{"formula": "MgSnO3", "sg": "R32", "xc": "DFT-r2SCAN", "formation energy [eV/atom]": -2.34}